With DFT (PBEsol), we obtain for SnNiCuAg (Pm) a volume of 14.8 Å³ per atom. Calculations on hcp Pd with DFT (PBEsol) (remark: doubtful) yield a density of states within about 0.4 eV of the Fermi level of 1.724 states/eV per atom. Calculations on LaTeCl (Pnma) with DFT (PBE) yield a formation energy of -1.99 eV per atom. With DFT (PBEsol), we obtain for a free-standing 2D crystal of InSe (bilayer, one layer rotated by 180°, Se directly above In) an ionization energy of 5.51 eV.